DFT results

Crystal; Symmetry; System; Theory; Remark; Result; expt.
Ba4BiAsO8; Cmmm; using the Ba4BiSbO8 cell parameters; HSE06; -; calculated band gap 2.48 eV; -
InGeBi; Cm; -; PBEsol; -; "lattice constant a 4.920 Å; lattice constant b 4.912 Å; lattice constant c 6.675 Å; density 8.777 g/cm³; mean distance to the nearest neighbour 3.075 Å; mean distance from Ge to its 12 nearest neighbours 3.216 Å"; -
B1 InN; -; -; SOGGA; doubtful: the gap is so narrow that the bands may be crossed or inverted; calculated band gap 0.04 eV; InN (P63mc): band gap = 0.7 eV (300 K, direct)
Ba3PtO4; I4/mmm; -; PBEsol; -; energy of formation -2.15 eV/atom; -
YAu2Al2; I4/mmm; -; optB88-vdW; -; energy of formation -0.72 eV/atom; -
La2InCd; P4/mmm; -; r²SCAN; -; calculated band gap 0.00 eV; -
2H-NbS2; -; -; HSE06+D3(BJ); -; volume 17.7 Å³/atom; -
Zr2Sn3S4Se6; P3m1; -; r2SCAN+D3(BJ); -; lowest optical phonon at the zone centre (negative if imaginary) 13.19 cm⁻¹; -